4H-SiC in P63mc, O on C's site, 4H polytype, hexagonal (h) C site, charge +2, no free-carrier scattering, averaged over directions by HSE06 (partly with r2SCAN force constants) + T-matrix and Boltzmann transport (remark: the same calculation in r2SCAN missed its lab check on dopants that give free carriers; the defect's scattering is probably a little low) → defect concentration n$_d$ that lowers κ$_L$ by 10% at 300 K 6.5e+18 per cm³, defect concentration n$_d$ that lowers κ$_L$ by 50% at 300 K 1.4e+20 per cm³
β-Ga2O3 in C2/m, vacancy on O's site, fourfold O site, neutral, averaged over directions by HSE06 (partly with r2SCAN force constants) + T-matrix and Boltzmann transport (remark: the same calculation in r2SCAN missed its lab check; a lower structure may have been missed; this charge state may not be the stable one) → defect concentration n$_d$ that lowers κ$_L$ by 10% at 300 K 5.3e+19 per cm³
alpha-alumina in R$\bar{3}$c, point defect Re$_{Al}$, charge +1, 3 unpaired electrons, no free-carrier scattering, averaged over directions by HSE06 (partly with r2SCAN force constants) + T-matrix and Boltzmann transport (remark: the same calculation in r2SCAN missed its lab check on dopants that give free carriers; the defect's scattering is probably a little low; leaves out scattering by the defect's spin or reorientation; may not be converged in the phonon mesh) → defect concentration n$_d$ that lowers κ$_L$ by 10% at 300 K 1.4e+19 per cm³, defect concentration n$_d$ that lowers κ$_L$ by 50% at 300 K 2.6e+20 per cm³
ZnInGaO$_4$ (indium gallium zinc oxide) in R3m, point defect Cr$_{Ga}$, ordered model, charge +1, 2 unpaired electrons, no free-carrier scattering, averaged over directions by PBEsol (partly with r2SCAN force constants) + T-matrix and Boltzmann transport (remark: the same calculation in r2SCAN missed its lab check on dopants that give free carriers; the defect's scattering is probably a little low; leaves out scattering by the defect's spin or reorientation; the real, disordered material conducts heat much less well) → defect concentration n$_d$ that lowers κ$_L$ by 10% at 300 K 3.2e+20 per cm³
C in Fd-3m, Mn on C's site, charge +1, 2 unpaired electrons, no free-carrier scattering by HSE06 (partly with r2SCAN force constants) + T-matrix and Boltzmann transport (remark: the same calculation in r2SCAN missed its lab check on dopants that give free carriers; leaves out scattering by the defect's spin or reorientation; from a small supercell, whose images affect the defect strongly) → defect concentration n$_d$ that lowers κ$_L$ by 10% at 300 K 1.5e+18 per cm³, defect concentration n$_d$ that lowers κ$_L$ by 50% at 300 K 2.2e+19 per cm³
zinc-blende InAs in F-43m, Fe on In's site, neutral, 5 unpaired electrons by HSE06 (partly with r2SCAN force constants) + T-matrix and Boltzmann transport (remark: the same calculation in r2SCAN missed its lab check; leaves out scattering by the defect's spin or reorientation) → defect concentration n$_d$ that lowers κ$_L$ by 10% at 300 K 3.1e+19 per cm³, defect concentration n$_d$ that lowers κ$_L$ by 50% at 300 K 4.5e+20 per cm³
2H-aluminum nitride, point defect O$_{N}$, charge -1, O relaxed off the site, no free-carrier scattering, averaged over directions by PBEsol (partly with r2SCAN force constants) + T-matrix and Boltzmann transport (remark: the same calculation in r2SCAN missed its lab check on dopants that give free carriers; the defect's scattering is probably a little low) → defect concentration n$_d$ that lowers κ$_L$ by 10% at 300 K 3.2e+18 per cm³, defect concentration n$_d$ that lowers κ$_L$ by 50% at 300 K 4.8e+19 per cm³
zinc-blende aluminum arsenide, point defect Zn$_{i}$, charge +2, no free-carrier scattering by HSE06 (partly with r2SCAN force constants) + T-matrix and Boltzmann transport (remark: the same calculation in r2SCAN missed its lab check on dopants that give free carriers; the defect's scattering is probably a little low) → defect concentration n$_d$ that lowers κ$_L$ by 10% at 300 K 3.8e+18 per cm³, defect concentration n$_d$ that lowers κ$_L$ by 50% at 300 K 5e+19 per cm³
c-BN, Cu substitutional on B, q = -2, no scattering by free electrons or holes by PBEsol (partly with r2SCAN force constants) + T-matrix and Boltzmann transport (remark: the same calculation in r2SCAN missed its lab check on dopants that give free carriers; the defect's scattering is probably a little low; from a small supercell, whose images affect the defect strongly) → defect concentration n$_d$ that lowers κ$_L$ by 10% at 300 K 3.3e+18 per cm³, defect concentration n$_d$ that lowers κ$_L$ by 50% at 300 K 5.7e+19 per cm³
zinc-blende InP in F-43m, Bi on P's site, neutral by r2SCAN + T-matrix and Boltzmann transport (remark: this method missed its lab check) → defect concentration n$_d$ that lowers κ$_L$ by 10% at 300 K 7.9e+17 per cm³, defect concentration n$_d$ that lowers κ$_L$ by 50% at 300 K 2.9e+19 per cm³
diamond cubic silicon, point defect Pt$_{Si}$, charge +1, 1 unpaired electron, no free-carrier scattering by r2SCAN + T-matrix and Boltzmann transport (remark: this method missed its lab check on dopants that give free carriers; leaves out scattering by the defect's spin or reorientation; rough, as its electronic state depends on the k-points) → defect concentration n$_d$ that lowers κ$_L$ by 10% at 300 K 6.9e+17 per cm³, defect concentration n$_d$ that lowers κ$_L$ by 50% at 300 K 2.1e+19 per cm³
wurtzite zinc oxide in P6$_3$mc, point defect Nb$_{Zn}$, charge +3, no free-carrier scattering, averaged over directions by r2SCAN + T-matrix and Boltzmann transport (remark: this method missed its lab check on dopants that give free carriers; the defect's scattering is probably a little low; the change in the bonds probably reaches beyond the atoms calculated) → defect concentration n$_d$ that lowers κ$_L$ by 10% at 300 K 5.8e+18 per cm³, defect concentration n$_d$ that lowers κ$_L$ by 50% at 300 K 9.2e+19 per cm³
cubic gallium arsenide, point defect Gd$_{Ga}$, neutral by PBEsol (partly with r2SCAN force constants) + T-matrix and Boltzmann transport (remark: the same calculation in r2SCAN missed its lab check; from a small supercell, whose images affect the defect strongly) → defect concentration n$_d$ that lowers κ$_L$ by 10% at 300 K 2.9e+18 per cm³, defect concentration n$_d$ that lowers κ$_L$ by 50% at 300 K 7e+19 per cm³
bromellite (beryllium oxide), point defect N$_{O}$, neutral, 1 unpaired electron, averaged over directions by r2SCAN + T-matrix and Boltzmann transport (remark: this method missed its lab check; leaves out scattering by the defect's spin or reorientation) → defect concentration n$_d$ that lowers κ$_L$ by 10% at 300 K 1.2e+19 per cm³, defect concentration n$_d$ that lowers κ$_L$ by 50% at 300 K 1.5e+20 per cm³
zinc-blende GeSi in F-43m, interstitial Fe, ordered model, neutral, 2 unpaired electrons by r2SCAN + T-matrix and Boltzmann transport (remark: this method missed its lab check; leaves out scattering by the defect's spin or reorientation; the real, disordered material conducts heat much less well) → defect concentration n$_d$ that lowers κ$_L$ by 10% at 300 K 1.2e+19 per cm³, defect concentration n$_d$ that lowers κ$_L$ by 50% at 300 K 1.5e+20 per cm³
diamond-cubic germanium in Fd$\bar{3}$m, point defect Au$_{i}$, charge +1, no free-carrier scattering by PBEsol (partly with r2SCAN force constants) + T-matrix and Boltzmann transport (remark: the same calculation in r2SCAN missed its lab check on dopants that give free carriers; the host's gap nearly or wholly closes in this functional; rough, as an atom is too loosely held to be harmonic; sensitive to a small gap between the defect's levels) → defect concentration n$_d$ that lowers κ$_L$ by 10% at 300 K 3.2e+18 per cm³, defect concentration n$_d$ that lowers κ$_L$ by 50% at 300 K 6.6e+19 per cm³
wurtzite gallium nitride, point defect Mo$_{Ga}$, charge +1, 2 unpaired electrons, no free-carrier scattering, averaged over directions by PBEsol (partly with r2SCAN force constants) + T-matrix and Boltzmann transport (remark: the same calculation in r2SCAN missed its lab check on dopants that give free carriers; the defect's scattering is probably a little low; leaves out scattering by the defect's spin or reorientation; from a small supercell, whose images affect the defect strongly) → defect concentration n$_d$ that lowers κ$_L$ by 10% at 300 K 1e+19 per cm³, defect concentration n$_d$ that lowers κ$_L$ by 50% at 300 K 1.5e+20 per cm³
AlSb (aluminum antimonide) in F$\bar{4}$3m, point defect C$_{Al}$, charge +1, no free-carrier scattering by r2SCAN + T-matrix and Boltzmann transport (remark: this method missed its lab check on dopants that give free carriers; the defect's scattering is probably a little low) → defect concentration n$_d$ that lowers κ$_L$ by 10% at 300 K 5.5e+18 per cm³, defect concentration n$_d$ that lowers κ$_L$ by 50% at 300 K 1e+20 per cm³
rutile SnO2 in P42/mnm, P on Sn's site, charge +1, no free-carrier scattering, averaged over directions by HSE06 (partly with r2SCAN force constants) + T-matrix and Boltzmann transport (remark: the same calculation in r2SCAN missed its lab check on dopants that give free carriers; the defect's scattering is probably a little low) → defect concentration n$_d$ that lowers κ$_L$ by 10% at 300 K 3.1e+19 per cm³, defect concentration n$_d$ that lowers κ$_L$ by 50% at 300 K 4.6e+20 per cm³